Computed values

crystal, space group, functional, result
Cu2NiAl, Pmmn, DFT-r2SCAN, ħω_p 6.69 eV; root-mean-square Fermi velocity 7.46 ×10⁵ m/s; figure of merit ρ_0λ 8.41 ×10⁻¹⁶ Ω m²; minimum plasma energy ħω_p 5.99 eV; maximum plasma frequency 7.51 eV; product of bulk resistivity and mean free path (ρ_0λ) along the optimal axis 6.77 ×10⁻¹⁶ Ω m²
Sr₂Pt₃AgSi₄, P-4m2, DFT-r2SCAN, ħω_p 4.55 eV; root-mean-square Fermi velocity 6.07 ×10⁵ m/s; figure of merit ρ_0λ 15.0 ×10⁻¹⁶ Ω m²; minimum plasma energy ħω_p 2.43 eV; maximum plasma frequency 5.30 eV; product of bulk resistivity and mean free path (ρ_0λ) along the optimal axis 11.2 ×10⁻¹⁶ Ω m²
Ca3Ru4Ge4, I-43m, DFT-r2SCAN, ħω_p 1.97 eV; root-mean-square Fermi velocity 2.99 ×10⁵ m/s; figure of merit ρ_0λ 39.5 ×10⁻¹⁶ Ω m²
Sr₂Pt₃Al₅, Ibam, DFT-r2SCAN, ħω_p 3.05 eV; root-mean-square Fermi velocity 4.23 ×10⁵ m/s; figure of merit ρ_0λ 24.1 ×10⁻¹⁶ Ω m²; minimum plasma energy ħω_p 2.52 eV; maximum plasma frequency 3.38 eV; product of bulk resistivity and mean free path (ρ_0λ) along the optimal axis 20.0 ×10⁻¹⁶ Ω m²
LuNbOs₂, P4/mmm, DFT-r2SCAN, ħω_p 3.81 eV; root-mean-square Fermi velocity 7.44 ×10⁵ m/s; figure of merit ρ_0λ 26.5 ×10⁻¹⁶ Ω m²; minimum plasma energy ħω_p 3.57 eV; maximum plasma frequency 3.93 eV; product of bulk resistivity and mean free path (ρ_0λ) along the optimal axis 25.8 ×10⁻¹⁶ Ω m²
Ba₄PI₂Br, P2/m, r2SCAN+rVV10, ħω_p 2.73 eV; root-mean-square Fermi velocity 5.06 ×10⁵ m/s; figure of merit ρ_0λ 36.1 ×10⁻¹⁶ Ω m²; minimum plasma energy ħω_p 2.53 eV; maximum plasma frequency 2.96 eV; product of bulk resistivity and mean free path (ρ_0λ) along the optimal axis 30.5 ×10⁻¹⁶ Ω m²
Sr₃Pd₄Ge₂, C2/m, DFT-r2SCAN, ħω_p 3.17 eV; root-mean-square Fermi velocity 4.31 ×10⁵ m/s; figure of merit ρ_0λ 22.7 ×10⁻¹⁶ Ω m²; minimum plasma energy ħω_p 1.73 eV; maximum plasma frequency 4.01 eV; product of bulk resistivity and mean free path (ρ_0λ) along the optimal axis 14.6 ×10⁻¹⁶ Ω m²
Ni₄Pd₅, Immm, DFT-r2SCAN, ħω_p 5.54 eV; root-mean-square Fermi velocity 3.98 ×10⁵ m/s; figure of merit ρ_0λ 9.00 ×10⁻¹⁶ Ω m²; minimum plasma energy ħω_p 4.96 eV; maximum plasma frequency 6.17 eV; product of bulk resistivity and mean free path (ρ_0λ) along the optimal axis 6.74 ×10⁻¹⁶ Ω m²